Calculated properties

1. KGdZn2Ge2(0001) (#194): DFT (r2SCAN) work function 1.14 eV
2. Zr2Fe3Ge (#194): PBEsol+DMFT at 600 K with a fixed double counting magnetic-ion contribution to the states at the poorer edge of the DMFT gap (0 if there is no gap or a wide band sets it) 0.00 %, site-averaged persistent magnetic moment μ_Fe in DMFT 1.15 μB
3. L10 CoNi: DFT (r2SCAN) crystal density 9.19 g/cc, energy relative to competing phases 12 meV atom⁻¹, cohesive energy (E_coh) 4.70 eV/atom, DOS(EF) 0.62 per eV per atom
4. SrLaZnRuO6 (#7): r2SCANh band gap calculated with the r2SCANh hybrid functional 2.50 eV, r²SCANh direct–fundamental gap difference 0.02 eV